DFT results

the transition state of the gas-phase reaction MoH2Cp2 + Si(NH2)4 → MoH(NHSi(NH2)3)Cp2 + H2, singlet path; second reactant: a molecular model of an amino group; surface modeled: silicon nitride by ωB97X-D3(BJ) => d(H–H) of the forming bond 1.53 Å, Mayer bond order (MBO) of the H–H bond being formed 0.23
oxidative addition reaction Mo(CH<sub>2</sub>CHCHCH<sub>2</sub>)<sub>2</sub> + H<sub>2</sub> → MoH<sub>2</sub>(CH<sub>2</sub>CHCHCH<sub>2</sub>)<sub>2</sub> in the gas phase by ωB97X-D3(BJ) => distance between the formerly bonded H atoms in the product 1.47 Å, H–H Mayer bond order in the product (cleaved bond) 0.07, length of the new molybdenum–hydrogen bond in the reaction product 1.67 Å, Mayer bond order between the newly bonded Mo and H atoms in the product 0.83, q(Mo) (Hirshfeld, product) 0.47 e
gas-phase protonolysis TS for SiHClI<sub>2</sub> + HCl → SiCl<sub>2</sub>I<sub>2</sub> + H<sub>2</sub>, S = 0 pathway by ωB97X-D3(BJ) => d(H–H) of the forming bond 0.93 Å, Mayer bond order (MBO) of the H–H bond being formed 0.42
gas-phase protonolysis TS for GeH<sub>4</sub> + CH<sub>3</sub>CH<sub>2</sub>OH → GeH<sub>3</sub>OCH<sub>2</sub>CH<sub>3</sub> + H<sub>2</sub>, S = 0 pathway by ωB97X-D3(BJ) => d(H–H) of the forming bond 1.12 Å, Mayer bond order (MBO) of the H–H bond being formed 0.43